When a defect pair of a Hf dopant on an Al site and an Al vacancy (Hf_Al–V_Al) in α-Al2O3 (charge 0, spin 1, about C1 symmetry, nucleus: O with 4 Al at 1.85 to 2.10 Å, 5.55 Å from the atom with the most spin) is calculated with DD-PBE0 on HSE06 geometries, the ¹⁷O Fermi contact term is -19.1 MHz, the electron–nuclear dipolar coupling constant T for ¹⁷O (A∥ = A_iso + 2T) is -11.3 MHz, the electric quadrupole interaction constant eQV_zz/h of O-17 is 3.38 MHz and the N↑ − N↓ in the atom's Voronoi cell is 0.127 electrons.
When a Rh dopant on a Zr site (Rh_Zr) in baddeleyite (ZrO2) (charge +2, spin 3/2, about C1 symmetry, nucleus: O with 1 Rh at 1.91 Å and 2 Zr at 2.11 to 2.19 Å, 1.91 Å from the atom with the most spin, mean of 2 alike) is calculated with DD-PBE0 on HSE06 geometries (remark: a lower, rearranged state exists), the ¹⁷O Fermi contact term is -3.52 MHz, the electron–nuclear dipolar coupling constant T for ¹⁷O (A∥ = A_iso + 2T) is -6.90 MHz, the electric quadrupole interaction constant eQV_zz/h of O-17 is -6.32 MHz and the N↑ − N↓ in the atom's Voronoi cell is 0.109 electrons.
We ran HSE06 on a defect pair of a Sn dopant on a Hf site and a Sn dopant on a Hf site (Sn_Hf–Sn_Hf) in monoclinic HfO2 (P2_1/c, #14) (charge +1, spin 1/2, about C1 symmetry, nucleus: O with 2 Sn at 2.05 to 2.10 Å and 1 Hf at 2.10 Å, 2.7 Å from the atom with the most spin) and found that its ¹⁷O Fermi contact term is -5.16 MHz, its electron–nuclear dipolar coupling constant T for ¹⁷O (A∥ = A_iso + 2T) is -7.70 MHz, its N↑ − N↓ in the atom's Voronoi cell is 0.041 electrons, its net s-electron spin within the atom's projector augmented-wave sphere is 0.001 electrons and its local p-channel spin population (PAW-sphere projection) is 0.038 electrons.
When a defect pair of a N dopant on an O site and a Ta dopant on a Hf site (N_O–Ta_Hf) in HfZrO4 (Pc, #7) (polar orthorhombic phase, Hf and Zr in alternate (001) planes, charge -1, spin 1/2, on the O site with 2 Hf and 2 Zr at a mean 2.19 Å, about C1 symmetry, nucleus: O with 1 Hf at 2.01 Å, 1 Ta at 2.14 Å and 1 Zr at 2.15 Å, 2.14 Å from the atom with the most spin) is calculated with r2SCAN on HSE06 geometries (remark: in a test radical the isotropic part was over 25% off the all-electron value), the ¹⁷O Fermi contact term is -4.84 MHz and the electron–nuclear dipolar coupling constant T for ¹⁷O (A∥ = A_iso + 2T) is -2.88 MHz.
When N on O's site next to Zn on Sn's site in rutile SnO2 (P42/mnm) (charge +2, spin 1/2, about C1 symmetry, nucleus: O with 1 N at 1.36 Å and 2 Sn at 2.21 to 2.26 Å, 1.36 Å from the atom with the most spin) is calculated with DD-PBE0 on HSE06 geometries, the ¹⁷O Fermi contact term is -7.40 MHz, the electron–nuclear dipolar coupling constant T for ¹⁷O (A∥ = A_iso + 2T) is -15.4 MHz, the electric quadrupole interaction constant eQV_zz/h of O-17 is -12.3 MHz and the N↑ − N↓ in the atom's Voronoi cell is 0.083 electrons.
We ran r2SCAN on HSE06 geometries on a defect pair of a Mg dopant on a Ga site and a Sn dopant on a Ga site (Mg_Ga–Sn_Ga) in monoclinic Ga2O3 (charge +1, spin 1/2, on the Ga site with 6 O at a mean 2.00 Å and the Ga site with 6 O at a mean 2.00 Å, about C1 symmetry, nucleus: O with 2 Ga at 1.92 to 2.09 Å and 1 Mg at 2.12 Å, with the most spin) (remark: in a test radical the isotropic part was over 25% off the all-electron value) and found that its ¹⁷O Fermi contact term is -89.6 MHz and its electron–nuclear dipolar coupling constant T for ¹⁷O (A∥ = A_iso + 2T) is -109 MHz.
When a defect pair of an Al dopant on a Si site and a Sn dopant on a Si site (Al_Si–Sn_Si) in alpha-quartz SiO2 (charge 0, spin 1/2, about C1 symmetry, nucleus: O with 1 Al at 1.82 Å and 1 Sn at 1.98 Å, with the most spin) is calculated with r2SCAN on HSE06 geometries (remark: HSE06, which gave the structure, may spread the hole too far; in a test radical the isotropic part was over 25% off the all-electron value), the ¹⁷O Fermi contact term is -70.1 MHz and the electron–nuclear dipolar coupling constant T for ¹⁷O (A∥ = A_iso + 2T) is -95.7 MHz.